DFT results

[RS-DDH] CsHg2InSe4 (I222, #23): calculated band gap = 2.75 eV
[r2SCAN] GaIn3BAs5 (Cm, #8): Γ-point frequency of the computational cell's topmost phonon branch = 588.8 cm⁻¹, alloy formation enthalpy from the Cm parent compounds GaB4As5 and GaIn4As5 = 102.1 meV atom⁻¹
[rVV10] ZnPSeS2 (P-1, #2): G_VRH = 14.89 GPa, E_Hill = 38.89 GPa, Γ-point frequency of the computational cell's topmost phonon branch = 522.0 cm⁻¹, alloy formation enthalpy from the R-3 parent compounds ZnPS3 and ZnPSe3 = 3.059 meV atom⁻¹, Poisson's ratio from the Hill-averaged bulk and shear moduli = 0.306
[PET-MAD-S 1.6 (machine-learned potential)] Co3Si (P63/mmc, #194), [0001] axis strained uniaxially by +2.4% (remark: without LO-TO splitting): highest optical phonon frequency at Γ = 361 cm⁻¹
[r2SCAN+rVV10] TiRhIrIn (F-43m, #216): volume per atom = 15.6 Å³ per atom
[PBEsol+DMFT] Mn2CoGe (F-43m, #216), -1% (001) biaxial strain: maximum dynamically screened moment of a d shell in the paramagnetic state = 3.323 Bohr magnetons, maximum equal-time d-shell moment = 3.528 Bohr magnetons
[PET-OMat-S (machine-learned potential)] Heusler HfRu2Sn (Fm-3m): volume per atom = 16.7 Å³ per atom
[r2SCAN] La5Lu3O12 (Pm, #6): calculated band gap = 2.75 eV
[PBEsol] Na2SnCd2Te4 (C2/m, #12): Debye temperature ΘD from the average sound velocity = 122.3 K
[HSE12s+SOC] Ti4AsSiN2 (P-6m2, #187), constrained to the Ti4AuSiN2 lattice: calculated band gap = 0.00 eV
[r2SCAN] VRu2 (Immm, #71), -1.6% (100) biaxial strain: volume per atom = 13.3 Å³ per atom
[PBEsol] NbRuMo4 (P3m1, #156): lowest ω_opt(Γ) (< 0 if imaginary) = 125.4 cm⁻¹, ab-plane electron-phonon resistivity at room temperature = 38.90 μΩ cm, 300 K lattice-scattering resistivity along c = 27.56 μΩ cm, electron-phonon mass enhancement parameter λ = 0.702, electronic mean free path ℓ at room temperature = 3.882 nm